DFT results

Q: What does RPBE give for W substitutional for Mo at the C11b MoSi2 (211) twin boundary (one segregated atom for every 0.85 nm² of boundary) (remark: not checked against measurements)?
A: The E_seg,min (from a substitutional site in bulk MoSi2, negative if bound) is 0.00 eV.